DFT results

- chromium aluminum indium selenide Cr₂AlInSe₆ [Cm], spins alternating (001) planes: rev-vdW-DF2 volume 22.9 Å³/atom
- C₂₄H₁₆S₂ [P2₁/c]: SCC-DFTB+LJ (tight binding) theoretical band gap 2.08 eV